Computed values

crystal & case & theory & remark & result \\
\hline
α-cristobalite SiO$_2$(101) surface with a single-silanol density of 4.9 nm⁻² & reaction O-Co(C5H5)* + iPrOH → O-Co(OiPr)* + CpH (co-reactant's ligand exchange; following O-H* + CoCp2 → O-Co(C5H5)* + CpH; the grafted Co is bonded to one O and one OH of the surface), lateral cell area of 1.63 nm² & ωB97M-V//r2SCAN+rVV10 & not checked against measurements; the reference surface isn't in its lowest form; the reference surface relaxed to a lower form & binding energy before reaction (negative if bound) -0.98 eV \\
(100) facet of HfF$_4$ & ligand transfer F* + Zn(CH3)2 → CH3* + ZnF(CH3), which hands CH3 to a top Hf atom (originally bonded to 6 F), A = 1.52 nm² per surface cell & ωB97M-V//r2SCAN+rVV10 & not checked against measurements & initial-state adsorption energy E$_{ads}$ (negative values indicate binding) -0.84 eV; net reaction energy including product desorption, relative to the separated reactants 1.15 eV; E(adsorbed products) − E(separated reactants) -0.83 eV; reaction energy of the product desorption step 1.97 eV \\
otherwise H-passivated 3C-SiC(001)-2×1 & reaction SiF4(g) → SiF3* + F* (dissociative adsorption) at the two atoms of one dimer (bare Si and bare Si), lateral cell area of 1.52 nm² & r2SCAN+rVV10 & not checked against measurements & binding energy before reaction (negative if bound) -0.32 eV; reaction energy from separated reactants to product -2.84 eV \\
Ge(001)-(2×1):H & reaction BH3(g) + H* → BH2* + H2(g) (exchange with a surface group; the two bonds swap partners) at a surface Sn atom next to Ge, lateral cell area of 2.56 nm² & rev-vdW-DF2//r2SCAN+rVV10 & not checked against measurements & binding energy before reaction (negative if bound) -0.98 eV; overall reaction energy, from separated reactants to separated products -0.07 eV; reaction energy excluding product desorption (separated reactants to adsorbed products) -0.08 eV; E$_{des}$ (product) 0.01 eV \\
Si(111), with one H on each top Si atom & etch step (*Si)2SiBr2 + Br2(g) → (*Si)SiBr3 + *SiBr (Br2 breaking the Si-Si back bond; once the site has reacted with 1 HBr), 1.15 nm² cell & ωB97M-V//r2SCAN+rVV10 & not checked against measurements & initial-state adsorption energy E$_{ads}$ (negative values indicate binding) -0.30 eV \\
β-Si$_3$N$_4$(0001) with NH$_2$ and NH coverages of 6.0 and 6.0 nm⁻² & etch step (*N)2(*NH)Si(CH3) + HF(g) → (*N)2(*NH)SiF + CH4(g) (HF replacing CH3), 1.50 nm² slab model & HSE06-D3(BJ)//r2SCAN+rVV10 & not checked against measurements & binding energy of the reactant to the surface (negative if bound) -0.72 eV; energy of the separated products relative to the separated reactants -1.67 eV; final-state energy relative to the separated reactants (products still adsorbed) -1.83 eV; energy required to desorb the volatile reaction product 0.16 eV \\
H-covered diamond(110) & reaction NH2(g) + H* → NH3(g) (abstraction by a radical) at a surface C atom, 1.07 nm² cell & RPBE//r2SCAN+rVV10 & not checked against measurements & binding energy before reaction (negative if bound) 0.02 eV; overall reaction energy, from separated reactants to separated products -0.75 eV; reaction energy excluding product desorption (separated reactants to adsorbed products) -0.72 eV; E$_{des}$ (product) -0.03 eV \\
Ge(111) with every top Ge atom bearing a single H & etch step (*Ge)3Ge(NH2) + HF(g) → (*Ge)2GeF(NH2) + *GeH (HF breaking the Ge-Ge back bond), A = 1.25 nm² per surface cell & HSE06-D3(BJ)//r2SCAN+rVV10 & not checked against measurements & initial-state adsorption energy E$_{ads}$ (negative values indicate binding) -0.63 eV; reaction energy relative to the separated reactants 0.60 eV \\
hydroxylated monoclinic HfO$_2$($\bar{1}$11), with 2.3 terminal OH and 2.3 bridging OH per nm² & reaction OH* + tBuOH → OtBu* + H2O (surface group's replacement), lateral cell size 1.31 nm² & rev-vdW-DF2//r2SCAN+rVV10 & not checked against measurements & initial-state adsorption energy ΔE$_{ads}$ (negative if energetically favourable) -1.28 eV; energy of the separated products relative to the separated reactants -0.05 eV; E(separated products) − E(separated reactants) at the best site found -0.20 eV; energy change on going from infinitely separated reactants to surface-bound products, before any desorb -0.88 eV; energy cost of releasing the product molecule from the surface into the gas phase 0.83 eV \\
Re(0001) clean surface & reaction W(CO)6 → W(CO)5* + CO* (dissociative adsorption), lateral cell area of 1.05 nm² & RPBE//r2SCAN+rVV10 & not checked against measurements & binding energy before reaction (negative if bound) -0.62 eV; reaction energy from separated reactants to product -0.66 eV; reaction energy for the lowest-energy site found, from separated reactants to product -1.38 eV \\
bare bixbyite In2O3(111) & ligand transfer O* + TaF5 → O-TaF4* + F*, which hands F to a top In atom (originally bonded to 5 O), 1.78 nm² cell & rev-vdW-DF2//r2SCAN+rVV10 & not checked against measurements & initial-state adsorption energy E$_{ads}$ (negative values indicate binding) -2.22 eV \\
hydroxylated hexagonal La2O3(0001), with 10.0 OH per nm² & reaction O-La(iPrCp)2* + H2O → O-La(iPrCp)(OH)* + iPrCpH (co-reactant's ligand exchange; following O-H* + La(iPrCp)3 → O-La(iPrCp)2* + iPrCpH; the grafted La is bonded to one O and two OH of the surface), 1.20 nm² cell & rev-vdW-DF2//r2SCAN+rVV10 & not checked against measurements & binding energy before reaction (negative if bound) -0.69 eV; overall reaction energy, from separated reactants to separated products 0.77 eV; energy of the separated products relative to the separated reactants, at the best site found 0.22 eV; reaction energy excluding product desorption (separated reactants to adsorbed products) -0.18 eV; E$_{des}$ (product) 0.96 eV \\
MgF2(110) & ligand transfer F* + SiHCl(CH3)2 → H* + SiFCl(CH3)2, which hands H to a top Mg atom (originally bonded to 5 F), 1.58 nm² cell & r2SCAN+rVV10 & not checked against measurements & initial-state adsorption energy E$_{ads}$ (negative values indicate binding) -1.01 eV; E(adsorbed products) − E(separated reactants) 0.57 eV \\
bare rutile TiO2(110) & etch step SF6(g) → F (on 1 Ti) + SF5 (on 1 O) (SF6 breaking its S-F bond), 1.15 nm² cell & r2SCAN+rVV10 & not checked against measurements; sensitive to the slab's thickness & initial-state adsorption energy E$_{ads}$ (negative values indicate binding) -0.49 eV; reaction energy relative to the separated reactants -1.64 eV \\
(100) facet of LiF & ligand transfer F* + TiBr4 → Br* + TiFBr3, which hands Br to a top Li atom (originally bonded to 5 F), A = 1.18 nm² per surface cell & RPBE//r2SCAN+rVV10 & not checked against measurements & initial-state adsorption energy E$_{ads}$ (negative values indicate binding) 0.52 eV; net reaction energy including product desorption, relative to the separated reactants 0.26 eV \\
non-crystalline Al$_2$O$_3$ bearing 7.2 fluorine atoms per nm² & etch step HF(g) → F (on 1 Al) + H (on 1 O), with the surface's O-Al and O-Al parted (HF splitting its H-F bond, starting over Al and O), 1.11 nm² slab model & rev-vdW-DF2//r2SCAN+rVV10 & not checked against measurements; one patch of a glass that a learned potential made; the surface is metastable, as it has a lower form & binding energy of the reactant to the surface (negative if bound) -0.92 eV; product energy relative to the separated reactants -1.35 eV \\